First-principles data

Calculations on Pt in solid solution in ruthenium monosilicide (RuSi) in Pm-3m (chemical-potential range limited by precipitation of the pure elements or by vacancies forming spontaneously, without other compounds as competing phases) with PBEsol on r2SCAN geometries (remark: not checked against measurements) yield an equilibrium interstitial diffusion activation energy Q in the Ru-rich limit, measured from its lowest-energy site of 7.55 eV and an equilibrium interstitial diffusion activation energy Q in the Si-rich limit, measured from its lowest-energy site of 8.47 eV.